Calculated properties

crystal	system	method	remark	result
low-density a-InGaZnO4 (ρ = 4.75 g/cm³)	Zn atom (neighbours O at 1.86, 1.88 and 1.91 Å; nearest metal Ga at 3.06 Å; 4.64 Å from the defect) at an O vacancy with two H 3.0 Å away (charge +1; as H2; the missing O was bonded to 1 Ga and 2 Zn; the metals nearest to the vacant site are Ga at 1.8 Å, Zn at 2.6 Å, Zn at 2.8 Å, In at 3.1 Å and Ga at 3.7 Å)	LAK on r²SCAN geometries	a learned potential made the glass; the structure isn't a minimum in HSE06; this form is never the stable one in HSE06	s-channel spin population in the atom's projector augmented-wave sphere 0.004 electrons; p-electron spin moment of the atom within its PAW sphere 0.003 electrons; d contribution to the atomic spin moment inside the PAW sphere 0.001 electrons
amorphous phase of In-Ga-Zn-O with 1:2:1 cation stoichiometry	H atom (no metal; nearest O at 2.42 and 2.93 Å; H at 0.748 Å) at an O vacancy with two H 2.4 and 2.7 Å away (charge +1; as H2; the missing O was bonded to 1 In, 1 Ga and 1 Zn; the metals nearest to the vacant site are Ga at 2.0 Å, Zn at 2.0 Å, In at 2.9 Å, Ga at 3.1 Å and Ga at 3.2 Å)	HSE06 on r²SCAN geometries	a learned potential made the glass; this form is never the stable one in HSE06	s-channel spin population in the atom's projector augmented-wave sphere 0.001 electrons
amorphous Ga-Zn oxide (Ga:Zn = 2:1)	Ga atom (neighbours O at 1.84, 1.89, 1.91 and 1.94 Å; nearest metal Zn at 2.98 Å; 4.87 Å from the defect) at an O vacancy (charge +1; the missing O was bonded to 2 Ga and 1 Zn; nearest metals Ga at 1.9 Å, Zn at 2.5 Å, Zn at 2.9 Å, Ga at 3.2 Å and Ga at 3.5 Å)	r2SCAN	a learned potential made the glass; this form is never the stable one in HSE06	s-channel spin population in the atom's projector augmented-wave sphere 0.003 electrons; p-electron spin moment of the atom within its PAW sphere 0.003 electrons; d contribution to the atomic spin moment inside the PAW sphere 0.001 electrons